{"formula": "amorphous phase of In-Ga-Zn-O with 1:1:4 cation stoichiometry", "case": "O atom (bonded to 1 Ga and 3 Zn; 3.11 Å from the defect) at an O vacancy holding one H (charge +1; as H on metal; the missing O was bonded to 1 In, 1 Ga and 1 Zn; nearest metals In at 1.8 Å, Zn at 2.5 Å, Ga at 2.6 Å, In at 3.2 Å and Zn at 3.4 Å)", "xc": "r²SCAN", "remark": "such values missed their lab check; a learned potential made the glass", "C_Q (e²qQ/h) of ¹⁷O [MHz]": -2.29, "EFG asymmetry parameter η": 0.49}
{"formula": "amorphous form of Ga2O3", "case": "O atom (bonded to 4 Ga at 1.85 to 2.06 Å), quenched sample no. 3, free of defects", "xc": "r²SCAN", "remark": "such values missed their lab check; a learned potential made the glass", "C_Q (e²qQ/h) of ¹⁷O [MHz]": 3.16, "EFG asymmetry parameter η": 0.85}
{"formula": "amorphous form of InGaZnO4", "case": "O atom (bonded to 3 In and 1 Zn; 2.62 Å from the defect) at an O vacancy (charge 0; the missing O was bonded to 3 In and 1 Zn; nearest metals In at 1.5 Å, In at 2.0 Å, In at 2.4 Å, Zn at 2.5 Å and Zn at 3.1 Å)", "xc": "HSE06 on r2SCAN geometries", "remark": "such values missed their lab check; a learned potential made the glass", "C_Q (e²qQ/h) of ¹⁷O [MHz]": 3.39}
{"formula": "amorphous phase of In-Ga-Zn-O with 1:3:2 cation stoichiometry", "case": "O atom (bonded to 3 Ga; 3.12 Å from the defect) at an O vacancy holding one H (charge -1; as H on metal; the missing O was bonded to 2 Ga and 1 Zn; nearest metals Zn at 1.9 Å, Ga at 2.0 Å, Ga at 2.7 Å, Ga at 3.2 Å and In at 3.4 Å)", "xc": "LAK on r2SCAN geometries", "remark": "such values missed their lab check; a learned potential made the glass; metals trap two of the electrons, and in HSE06 such forms are almost never as stable as charge +1", "C_Q (e²qQ/h) of ¹⁷O [MHz]": 4.74}
{"formula": "amorphous GaZnO_x (Ga/Zn = 2/1)", "case": "O atom (bonded to 3 Ga; 1.75 Å from the defect) at interstitial H (charge +1; as a hydroxyl; nearest metals Ga at 2.4 Å, Zn at 2.5 Å, Zn at 2.5 Å, Ga at 2.7 Å and Ga at 2.8 Å)", "xc": "HSE06 on r2SCAN geometries", "remark": "such values missed their lab check; a learned potential made the glass", "C_Q (e²qQ/h) of ¹⁷O [MHz]": 3.55}
{"formula": "amorphous InZnO_x (In/Zn = 1/3)", "case": "O atom (of a hydroxyl; neighbours Zn at 1.98 Å (which has 4 O), Zn at 2.09 Å (4 O), Zn at 2.13 Å (5 O); H at 1.026 Å; 1.03 Å from the defect) at interstitial H (charge +1; as a hydroxyl; nearest metals Zn at 2.3 Å, Zn at 2.3 Å, Zn at 2.5 Å, Zn at 2.5 Å and In at 2.6 Å)", "xc": "HSE06 on r2SCAN geometries", "remark": "such values missed their lab check; a learned potential made the glass", "C_Q (e²qQ/h) of ¹⁷O [MHz]": -3.11, "EFG asymmetry parameter η": 0.65}
{"formula": "amorphous phase of In-Ga-Zn-O with 2:2:1 cation stoichiometry", "case": "O atom (bonded to 3 Ga; 2.99 Å from the defect) at interstitial H (charge +1; as a hydroxyl; nearest metals Ga at 2.5 Å, Ga at 2.5 Å, In at 2.6 Å, Ga at 2.7 Å and In at 3.1 Å)", "xc": "r²SCAN", "remark": "such values missed their lab check; a learned potential made the glass", "C_Q (e²qQ/h) of ¹⁷O [MHz]": 4.79, "EFG asymmetry parameter η": 0.43}
{"formula": "amorphous phase of In-Ga-Zn-O with 2:1:1 cation stoichiometry", "case": "O atom (bonded to 2 In, 1 Ga and 1 Zn; 3.94 Å from the defect) at an O vacancy (charge 0; the missing O was bonded to 2 In and 1 Ga; nearest metals Ga at 1.6 Å, In at 1.9 Å, In at 2.6 Å, Zn at 2.7 Å and Zn at 2.9 Å)", "xc": "LAK on r2SCAN geometries", "remark": "such values missed their lab check; a learned potential made the glass", "C_Q (e²qQ/h) of ¹⁷O [MHz]": 2.78}
{"formula": "amorphous InGaO_x (In/Ga = 3/1)", "case": "O atom (bonded to 2 In and 1 Ga; to 3 In and 1 Ga without the defect; 2.74 Å from the defect) at interstitial H (charge -1; as a hydroxyl; nearest metals Ga at 2.4 Å, Ga at 2.5 Å, In at 2.7 Å, Ga at 2.8 Å and In at 3.0 Å)", "xc": "HSE06 on r2SCAN geometries", "remark": "such values missed their lab check; a learned potential made the glass; it may ionize in a larger cell; metals trap two of the electrons, and in HSE06 such forms are almost never as stable as charge +1; includes a lasting rearrangement of the glass", "C_Q (e²qQ/h) of ¹⁷O [MHz]": -3.94}
{"formula": "amorphous In2O3", "case": "O atom (bonded to 3 In at 2.08 to 2.12 Å), defect-free, quenched sample 4", "xc": "r2SCAN with semicore states", "remark": "such values missed their lab check; a learned potential made the glass", "C_Q (e²qQ/h) of ¹⁷O [MHz]": 2.49}
{"formula": "amorphous phase of In-Ga-Zn-O with 4:2:3 cation stoichiometry", "case": "O atom (bonded to 2 In and 2 Zn; 3.20 Å from the defect) at an O vacancy (charge +2; the missing O was bonded to 2 In and 2 Zn; nearest metals In at 2.2 Å, Zn at 2.3 Å, Zn at 2.4 Å, In at 2.5 Å and In at 3.4 Å)", "xc": "r²SCAN", "remark": "such values missed their lab check; a learned potential made the glass", "C_Q (e²qQ/h) of ¹⁷O [MHz]": 2.77, "EFG asymmetry parameter η": 0.58}
{"formula": "amorphous phase of In-Ga-Zn-O with 2:3:1 cation stoichiometry", "case": "O atom (bonded to 2 In and 1 Ga; to 3 In and 1 Ga without the defect; 2.32 Å from the defect) at an O vacancy holding two H (charge 0; as two H on metals; the missing O was bonded to 1 In and 2 Ga; nearest metals Ga at 1.8 Å, In at 2.1 Å, Ga at 2.5 Å, Zn at 3.3 Å and Ga at 3.4 Å)", "xc": "HSE06 on r2SCAN geometries", "remark": "such values missed their lab check; a learned potential made the glass", "C_Q (e²qQ/h) of ¹⁷O [MHz]": -4.32}
{"formula": "amorphous InGaO_x (In/Ga = 1/2)", "case": "O atom (bonded to 3 Ga; 3.47 Å from the defect) at an O vacancy holding two H (charge +2; as one H on metal and a hydroxyl; the missing O was bonded to 4 Ga; nearest metals Ga at 1.8 Å, Ga at 2.0 Å, Ga at 2.2 Å, Ga at 2.2 Å and Ga at 3.3 Å)", "xc": "LAK on r2SCAN geometries", "remark": "such values missed their lab check; a learned potential made the glass", "C_Q (e²qQ/h) of ¹⁷O [MHz]": 5.42}
{"formula": "amorphous InGaO_x (In/Ga = 1/1)", "case": "O atom (bonded to 4 In; 2.93 Å from the defect) at an O vacancy (charge 0; the missing O was bonded to 3 In and 1 Ga; nearest metals Ga at 1.8 Å, In at 1.8 Å, In at 2.2 Å, In at 2.5 Å and Ga at 3.3 Å)", "xc": "r²SCAN", "remark": "such values missed their lab check; a learned potential made the glass", "C_Q (e²qQ/h) of ¹⁷O [MHz]": -3.02, "EFG asymmetry parameter η": 0.60}
{"formula": "amorphous In-Ga-Zn oxide (In:Ga:Zn = 3:2:1)", "case": "O atom (bonded to 3 In and 1 Ga; 3.31 Å from the defect) at interstitial H (charge +1; as a hydroxyl; nearest metals Zn at 2.4 Å, Ga at 2.5 Å, In at 2.6 Å, In at 2.9 Å and Ga at 3.0 Å)", "xc": "LAK on r2SCAN geometries", "remark": "such values missed their lab check; a learned potential made the glass", "C_Q (e²qQ/h) of ¹⁷O [MHz]": -1.82}
{"formula": "amorphous In-Zn oxide (In:Zn = 5:1)", "case": "O atom (bonded to 2 In and 1 Zn at 1.92 to 2.07 Å), defect-free, quenched sample 1", "xc": "r2SCAN with semicore states", "remark": "such values missed their lab check; a learned potential made the glass; the sign means little, as η is near 1", "C_Q (e²qQ/h) of ¹⁷O [MHz]": 4.62}
{"formula": "amorphous Ga-Zn oxide (Ga:Zn = 1:5)", "case": "O atom (bonded to 3 Zn; 2.92 Å from the defect) at an O vacancy holding one H (charge -1; as H on metal; the missing O was bonded to 1 Ga and 2 Zn; nearest metals Zn at 1.8 Å, Zn at 2.1 Å, Zn at 2.7 Å, Zn at 2.7 Å and Ga at 2.9 Å)", "xc": "r²SCAN", "remark": "such values missed their lab check; a learned potential made the glass; metals trap two of the electrons, and in HSE06 such forms are almost never as stable as charge +1", "C_Q (e²qQ/h) of ¹⁷O [MHz]": 3.07, "EFG asymmetry parameter η": 0.62}
{"formula": "amorphous phase of In-Ga-Zn-O with 10:1:1 cation stoichiometry", "case": "O atom (bonded to 4 In at 2.17 to 2.28 Å), quenched sample no. 1, free of defects", "xc": "r²SCAN", "remark": "such values missed their lab check; a learned potential made the glass", "C_Q (e²qQ/h) of ¹⁷O [MHz]": -1.34, "EFG asymmetry parameter η": 0.72}
{"formula": "amorphous GaZnO_x (Ga/Zn = 1/1)", "case": "O atom (bonded to 2 Ga and 1 Zn at 1.85 to 1.99 Å), quenched sample no. 1, free of defects", "xc": "r²SCAN", "remark": "such values missed their lab check; a learned potential made the glass", "C_Q (e²qQ/h) of ¹⁷O [MHz]": -5.05, "EFG asymmetry parameter η": 0.69}
{"formula": "amorphous phase of In-Ga-Zn-O with 2:1:3 cation stoichiometry", "case": "O atom (bonded to 2 In and 2 Zn; to 3 In and 2 Zn without the defect; 2.69 Å from the defect) at an O vacancy (charge +2; the missing O was bonded to 1 In and 2 Zn; nearest metals Zn at 2.2 Å, Zn at 2.3 Å, In at 2.4 Å, Zn at 3.1 Å and In at 3.1 Å)", "xc": "LAK on r2SCAN geometries", "remark": "such values missed their lab check; a learned potential made the glass", "C_Q (e²qQ/h) of ¹⁷O [MHz]": -2.22}